We ran r2SCANh on the (100) surface of tetragonal HfSi4C5 (space group I-4) (film thickness 14.1 Å) (remark: doubtful: the step to a band edge, which was taken from another method's bands, may not hold here) and found that its calculated band gap is 0.5 eV.
When the (110) surface of NaCl-type LiH (film thickness 14.1 Å) is calculated with DFT-PBE, the ionization energy is 4.2 eV.
We ran DFT-HSE06 on monoclinic Ga5AlPAs2Sb3 (space group Pm) (remark: doubtful: the step to a band edge, which was taken from another method's bands, may not hold here) and found that its calculated band gap is 0.6 eV.
When trigonal CdZn2Mg3Te6 (space group P31m) is calculated with DFT-PBEsol, the hole mass (harmonic mean over directions) is 0.280 m_e, the shear modulus (Hill average) is 14.46 GPa, the Young's modulus (Hill average) is 38.83 GPa, the highest zone-centre vibration of the computed cell is 257.7 cm⁻¹, the energy of mixing from MgZnTe2 and MgCdTe2 in the P3m1 structure is -3.567 meV/atom and the Poisson's ratio (Hill average) is 0.342.